formula	space group	functional	result	expt.
monoclinic Hf3SrS6	No. 12	DFT (PBEsol)	crystal density 5.82 g cm⁻³; N(EF) 0.32 per eV per atom	-
monoclinic Mo2Sb3BO12	No. 15	DFT (r2SCAN)	crystal density 5.41 g cm⁻³; energy relative to competing phases 118 meV atom⁻¹; cohesive energy (E_coh) 5.06 eV per atom	-
tetragonal Sr2Se2S	No. 109	r2SCAN+rVV10	crystal density 4.65 g cm⁻³; energy relative to competing phases 98 meV atom⁻¹; cohesive energy (E_coh) 4.33 eV per atom	-
triclinic BeHg2BiF7	No. 1	DFT (r2SCAN)	crystal density 7.40 g cm⁻³; energy relative to competing phases 28 meV atom⁻¹; cohesive energy (E_coh) 3.57 eV per atom	-
tetragonal RhCa2H5	No. 107	DFT (r2SCAN)	crystal density 3.35 g cm⁻³; energy relative to competing phases -10 meV atom⁻¹; cohesive energy (E_coh) 3.34 eV per atom	RhCa2H5 (fluorite-type metal lattice, Fm-3m): density = 3.4 g/cm³
orthorhombic CuScSi	No. 51	DFT (r2SCAN)	crystal density 4.68 g cm⁻³; cohesive energy (E_coh) 4.64 eV per atom; N(EF) 0.471 per eV per atom	CuScSi (TiNiSi type, Pnma): density = 4.81 g/cm³ (X-ray density, X-ray diffraction)
SrP	P-62m	DFT (r2SCAN)	crystal density 3.46 g cm⁻³; energy relative to competing phases -26 meV atom⁻¹; cohesive energy (E_coh) 3.84 eV per atom	-
tetragonal CdSr2Cl4F2	No. 115	rev-vdW-DF2	crystal density 3.83 g cm⁻³	-
hexagonal Nb2SiAs	No. 194	DFT (r2SCAN)	crystal density 6.85 g cm⁻³; N(EF) 0.38 per eV per atom	-
orthorhombic Cu2MgCa2	No. 71	BEEF-vdW	crystal density 3.21 g cm⁻³; N(EF) 0.66 per eV per atom	-
orthorhombic Li3N2H4Br	No. 71	DFT (r2SCAN)	crystal density 1.91 g cm⁻³; energy relative to competing phases 41 meV atom⁻¹; cohesive energy (E_coh) 3.26 eV per atom	-
orthorhombic AlPSe4	No. 23	r2SCAN+rVV10	crystal density 3.70 g cm⁻³; energy relative to competing phases 18 meV atom⁻¹; cohesive energy (E_coh) 3.47 eV per atom	-
tetragonal TlRbI4	No. 107	DFT (r2SCAN)	crystal density 4.60 g cm⁻³; energy relative to competing phases 22 meV atom⁻¹; cohesive energy (E_coh) 2.15 eV per atom	-
Mn2As	P4/nmm	DFT (r2SCAN)	crystal density 6.52 g cm⁻³; cohesive energy (E_coh) 3.47 eV per atom; N(EF) 0.42 per eV per atom	-
monoclinic CaNaIBr2	No. 12	r2SCAN+rVV10	crystal density 3.41 g cm⁻³; energy relative to competing phases 22 meV atom⁻¹; cohesive energy (E_coh) 3.50 eV per atom	-
trigonal WB2O6	No. 147	r2SCAN+rVV10	crystal density 5.03 g cm⁻³; energy relative to competing phases 111 meV atom⁻¹; cohesive energy (E_coh) 6.59 eV per atom	-
monoclinic monolithium phosphate	No. 9	DFT (r2SCAN)	crystal density 2.22 g cm⁻³; energy relative to competing phases 20 meV atom⁻¹; cohesive energy (E_coh) 4.56 eV per atom	LiH2PO4 (Pna21): density = 2.03 g/cm³
orthorhombic V3GeC	No. 63	DFT (r2SCAN)	crystal density 6.63 g cm⁻³; energy relative to competing phases -3 meV atom⁻¹; cohesive energy (E_coh) 5.64 eV per atom; N(EF) 0.55 per eV per atom	-
trigonal TaNa2N2	No. 164	DFT (r2SCAN)	crystal density 5.58 g cm⁻³; energy relative to competing phases 63 meV atom⁻¹; cohesive energy (E_coh) 4.77 eV per atom; N(EF) 0.22 per eV per atom	-
tetragonal CuCa2N2	No. 139	DFT (r2SCAN)	crystal density 3.70 g cm⁻³; energy relative to competing phases 29 meV atom⁻¹; cohesive energy (E_coh) 4.23 eV per atom; N(EF) 0.52 per eV per atom	-
trigonal Be2RbF5	No. 150	DFT (r2SCAN)	crystal density 2.87 g cm⁻³; energy relative to competing phases -7 meV atom⁻¹; cohesive energy (E_coh) 5.02 eV per atom	-
rhombohedral ZrThP2	No. 166	DFT (r2SCAN)	crystal density 7.38 g cm⁻³; energy relative to competing phases 39 meV atom⁻¹; cohesive energy (E_coh) 6.21 eV per atom; N(EF) 0.48 per eV per atom	-
monoclinic Hg2LuNaO4	No. 12	DFT (PBEsol)	crystal density 8.60 g cm⁻³	-
tetragonal aurous chloride	No. 141	rev-vdW-DF2	crystal density 7.68 g cm⁻³; energy relative to competing phases 10 meV atom⁻¹	density = 7.6 g/cm³
tetragonal Al5Th8La7	No. 83	DFT (r2SCAN)	crystal density 8.28 g cm⁻³; energy relative to competing phases 98 meV atom⁻¹; cohesive energy (E_coh) 4.79 eV per atom; N(EF) 1.11 per eV per atom	-
LuSF	P63/mmc	DFT (r2SCAN)	crystal density 6.73 g cm⁻³; energy relative to competing phases 26 meV atom⁻¹; cohesive energy (E_coh) 5.94 eV per atom	density = 6.73 g/cm³ (hexagonal β, X-ray density)
rhombohedral Nb2HTe4	No. 160	DFT (r2SCAN)	crystal density 6.65 g cm⁻³; cohesive energy (E_coh) 4.01 eV per atom; N(EF) 0.10 per eV per atom	-
tetragonal Ta3Te2	No. 139	DFT-LDA	crystal density 12.39 g cm⁻³; N(EF) 0.46 per eV per atom	-
rhombohedral SrBaNBr	No. 166	r2SCAN+rVV10	crystal density 5.03 g cm⁻³; energy relative to competing phases 8 meV atom⁻¹; cohesive energy (E_coh) 4.13 eV per atom	-
NbOCl3	Pna21	DFT (r2SCAN)	crystal density 2.85 g cm⁻³; energy relative to competing phases 45 meV atom⁻¹; cohesive energy (E_coh) 4.52 eV per atom	NbOCl3 (P42/mnm): density = 3.05 g/cm³
rhombohedral LiICl6	No. 148	r2SCAN+rVV10	crystal density 2.96 g cm⁻³; energy relative to competing phases 51 meV atom⁻¹; cohesive energy (E_coh) 2.08 eV per atom	-
monoclinic InFeLi2O4	No. 6	r2SCAN+U	crystal density 4.35 g cm⁻³; energy relative to competing phases 66 meV atom⁻¹	-